| Crystal | Symmetry | Theory | Remark | Elastic Debye temperature [K] |
|---|---|---|---|---|
| ordered In0.5Ga0.5Sb | Pmc2_1 | PBEsol | - | 214.2 |
| Mg2AlGa3O8 | R-3m | HSE06 | - | 666.1 |
| Nb5 Ta6 | C2/m | PBEsol | - | 262.9 |
| Fe5 S8 V1 | Pm | PET-OMat-S (machine-learned potential) | - | 347.8 |
| La4 Ru1 Zn2 | C2/m | PBEsol | - | 170.2 |
| Al1 Co1 Mn1 Pt1 | F-43m | PBEsol | - | 396.5 |
| La2Ir2Cu | Immm | PBEsol | - | 185.8 |
| NaLiBa2Nb4O12 | I4/mmm | SevenNet-l3i5 (machine-learned potential) | - | 542.8 |
| Bi1 Ga1 O3 | R-3 | PBEsol | doubtful: it relaxed to a cell whose proportions differ from the given one's by over 8% | 256.7 |
| C7 Hf4 Ta3 | C2/m | PET-MAD-S 1.6 (machine-learned potential) | - | 494.7 |
| Mg3 Sc1 Zr3 | Cmcm | PET-MAD-S 1.6 (machine-learned potential) | - | 244.4 |
| Pd5Zn2Si | Pbam | PBEsol | - | 345.5 |
| C2 Ca1 Mn2 | Fddd | PET-OMat-S (machine-learned potential) | - | 568.2 |
| Rh1 Ru1 Zr2 | Amm2 | r2SCAN | - | 327.5 |
| RbAg2AuSe2 | C2/m | HSE06 | - | 104.0 |
| ZrTi2Si2 | P4/mbm | PET-OMAD-S (machine-learned potential) | - | 564.7 |
| Bi4 Br3 I1 Pb8 | R-3m | PET-MAD-S 1.6 (machine-learned potential) | - | 119.3 |
| Cs2HfCl5I | I4mm | PBEsol | - | 122.9 |
| O1 Sc2 Zr1 | Cmmm | PBEsol | - | 422.6 |
| Pb4Sn4Se2Te3S3 | C2/m | PET-OMAD-S (machine-learned potential) | - | 202.1 |
| Ag7 Hg1 Pd6 | C2 | PET-MAD-S 1.6 (machine-learned potential) | - | 239.9 |
| Sb2 Sr1 Ti1 | R-3m | PBEsol | - | 239.2 |
| Ag3 S6 Sc1 Y2 | P31m | HSE06 | - | 255.7 |
| Fe2Pd4Ni5 | C2/m | EAM (force field) | - | 309.2 |